Computed values

We ran HSE on oxygen-site fluorine complexed with lanthanum-site zirconium in A-type lanthanum oxide (charge -1, spin 1/2, on the O site with 6 La at a mean 2.73 Å, about C1 symmetry, nucleus: La with 7 O at 2.31 to 2.78 Å, 6.68 Å from the atom with the most spin) (remark: the cell is far too small for this state; the isotropic part lacks core polarization) and found that its ¹³⁹La isotropic hyperfine coupling constant is 19.4 MHz and its anisotropic ¹³⁹La hyperfine coupling constant b (A∥ = a + 2b) is -0.30 MHz.